DFT results

At the r²SCANh level, a neutral missing Po atom (site 2 of 2) in Cs3PoSe (No. 174) (simulation box of 30 atoms) (remark: doubtful: the run may have ended in a false, metastable or unconverged electronic or spin state) shows a calculated widest gap near the Fermi level of 0.733 eV, a net spin moment of the cell of 2 μB and a largest spin moment on one atom of 0.099 μB.
At the r²SCAN+SOC level, the (101) surface of BaMgAu (P4/nmm) (15.9 Å film) shows a work function of 3.32 eV.
At the rev-vdW-DF2 level, SrCu3Ge2 (No. 194) shows a density of states within about 0.4 eV of the Fermi level of 0.383 states/eV per atom.
According to HSE06 hybrid DFT, a neutral As vacancy (site 1 of 2) in RbKPb2As2 (P3m1) (24-atom cell) has a calculated widest gap near the Fermi level of 0.413 eV and a calculated gap between filled and empty levels of 0.000 eV.
At the HSE06 hybrid DFT level, the (100) BaCaCdPAs surface (No. 36) (8.7 Å slab) shows a calculated band gap of 1.33 eV.
At the DFT-LDA level, the (001) surface of Rb2CuCl2Br2 (Cmce) (3.6 Å film) shows an ionization potential of 6.00 eV.
According to r2SCAN meta-GGA, a N-for-O substitution in rutile-type RuO2 (6.25% N-doped) has a lattice constant a of 4.521 Å, a lattice constant c of 3.072 Å, a mean distance from the doped site to its 3 nearest neighbours of 1.891 Å and a change in volume per atom of 0.341 %.
At the HISS level, the (0001) Ir surface (No. 194) (6.6 Å slab) shows a density of states within about 0.2 eV of the Fermi level of 0.971 states/eV per atom.
According to HSEsol, scheelite HfGeO4 has a calculated widest gap near the Fermi level of 6.275 eV and a calculated gap between filled and empty levels of 6.275 eV.
According to SevenNet-l3i5 (machine-learned potential), Rh3CuNi4 (No. 65) has a transverse speed of sound in a polycrystal of 2.609 km/s and an elastic Debye temperature of 378.4 K.
At the GGA-PBEsol level, CaNi4Sb2 (No. 136) shows a density of states within about 0.4 eV of the Fermi level of 0.872 states/eV per atom.
According to r2SCAN meta-GGA, BaTiH4 (No. 166) has a volume of 11.8 Å³/atom.
According to rev-vdW-DF2, a neutral Ba interstitial in Ba5Al6 (No. 187) (simulation box of 33 atoms) has a density of states within about 0.4 eV of the Fermi level of 0.627 states/eV per atom.
At the vdW-DF2 level, a sheet of MgMn2Cl6 (C2/m) (1 layer) (remark: not the ground state) shows an electron affinity of 5.24 eV.
According to DFT-LDA, a (10-10)-oriented film of Hf2ZnC (film thickness ~8 Å, plane indexed on the ordered lattice, In replacing the outermost Zn atoms) has a density of states within about 0.2 eV of the Fermi level of 0.643 states/eV per atom.
According to DFT-LDA, a Fe-for-As substitution in CdAs2 (No. 98) (1 of 16 replaced) has a net spin moment of the cell of 3 μB and a largest spin moment on one atom of 2.678 μB.
At the GGA-PBEsol level, Ni3AgCu2Al8 (No. 6) shows a density of 5.461 g/cm³, a mean distance to the nearest neighbour of 2.512 Å, a lattice constant c of 14.34 Å, a β of the conventional cell of 96.64 °, a mean distance from Ag to its 12 nearest neighbours of 2.716 Å and a mean distance from Ni to its 12 nearest neighbours of 2.645 Å.
According to DFT-LDA, the (10-11) Co5Ge3 surface (No. 193) (3.7 Å slab) (remark: doubtful: it includes the strain energy of another functional's geometry) has a surface energy of 2.14 J/m2.
At the PET-OMat-S (machine-learned potential) level, the (110) Ti5Rh4Pt surface (No. 123) (4.1 Å slab) shows a surface energy of 1.88 J/m2.
At the optB88-vdW level, CaCoTeO6 (No. 149) shows a density of states within about 0.4 eV of the Fermi level of 0.443 states/eV per atom, a spin polarisation near the Fermi level of -69.33 % and a largest spin moment on one atom of 0.662 μB.
At the rev-vdW-DF2 level, an Au-for-Ag substitution in SrAgO2 (No. 123) (1 of 8 replaced) shows a substitution energy of -0.05 eV.
According to r2SCAN meta-GGA, a Cr-for-Sn substitution in Cd2SnSe4 (No. 82) (1 of 5 replaced) has a net spin moment of the cell of 2 μB and a largest spin moment on one atom of 2.233 μB.
At the GGA-PBEsol level, a Pd-for-Ni substitution in spinel Ni2GeO4 (1 of 8 replaced) (remark: doubtful) shows a net spin moment of the cell of 12.08 μB.
According to GGA-PBEsol, the (100) Ni2Ge3O8 surface (No. 12) (9.4 Å slab) has a surface energy of 0.48 J/m2.
At the optB88-vdW level, the (001) NbSi surface (No. 198) (7.5 Å slab) shows a work function of 3.90 eV.
According to DD-r²SCANH, a neutral Ni-on-V antisite in NiV2F12 (P-1) (45-atom cell) (remark: doubtful) has a calculated widest gap near the Fermi level of 1.855 eV.
At the vdW-DF-C09 level, the (101) surface of W3RuIr2 (P4/mmm) (10.7 Å film) shows a calculated band gap of 0.00 eV.
At the HSE12 level, the (010) surface of SrAuSbTe3 (P21/m) (4.4 Å film) shows an ionization potential of 5.47 eV.
At the GGA-PBEsol level, SrCaMg4As2P2 (Cmmm) (remark: doubtful: the gap is so narrow that the bands may be inverted) shows an electron effective mass of 0.26 m_e.
According to HSE06 hybrid DFT, the (100) BeCN2 surface (No. 119) (14.8 Å slab) has an electron affinity of 1.66 eV.
According to MACE-MPA-0 (machine-learned potential), the (110) ZrRuNiIn surface (No. 216) (9.0 Å slab) has a surface energy of 1.36 J/m2.
At the r2SCAN meta-GGA level, a neutral Te interstitial in Sc2TeSe (No. 166) (simulation box of 28 atoms) shows a largest shift of a host atom of 1.487 Å.